Calculated properties

## Zn-doped GaAs (10^19.4 cm⁻³) grown at 900 °C with an anion share of 0.5
r²SCAN results
common logarithm of the number of holes per cubic centimeter: 19.40
thermal ionisation energy of the acceptor: 0.0222 eV
log10 concentration at the solubility limit (at./cm³): 20.67
μ − μ_sat: -0.697 eV

## CeIr2Be2 (I4/mmm)
r2SCAN meta-GGA results
net spin moment: 0.2 μB/atom